r²SCAN run on VPtB (Cmcm), (001) surface, 7.3 Å film finished: specific surface energy = 2.92 J m⁻²
r2SCAN+SOC run on hexagonal Sr6PtBi2 (10-10) surface (#189), film thickness 15.2 Å finished: density of states within about 0.2 eV of the Fermi energy = 0.591 states/eV per atom